Calculated properties

P42/nmc tetragonal ZrO2, Al on 12.5% of cation sites, compensating O vacancies on 3.12% of O sites, lattice-matched to the polar phase's (001) plane under +2% biaxial strain, own minimum-energy orientation, cation disorder from a single Zr28Al4O62 SQS by PBEsol (remark: the same calculation in r2SCAN+rVV10 missed its lab check; the tetragonal cell is distorted, and is tetragonal only on average) => energy relative to the monoclinic film 42.3 meV per formula unit